formula & symmetry & case & functional & remark & ²⁷Al isotropic hyperfine coupling constant [MHz] & axial part b of the aluminum-27 hyperfine interaction (A∥ = A_iso + 2b) [MHz] \\
\hline
wurtzite AlN & P63mc & Sc on Al's site next to Zr on Al's site, charge -1, spin 1, about Cs symmetry, nucleus: Al with 4 N at 1.87 to 1.88 Å, 2.89 Å from the atom with the most spin, mean of 2 alike & DD-PBE0 on HSE06 geometries & the isotropic part lacks core polarization & 3.60 & 0.79 \\
alpha-Al2O3 & - & Mg-on-Al substitution next to a C-on-Al substitution, charge -1, spin 1/2, about C1 symmetry, nucleus: Al with 6 O at 1.76 to 2.08 Å, 2.9 Å from the atom with the most spin & HSE & the isotropic part lacks core polarization & 14.4 & 1.56 \\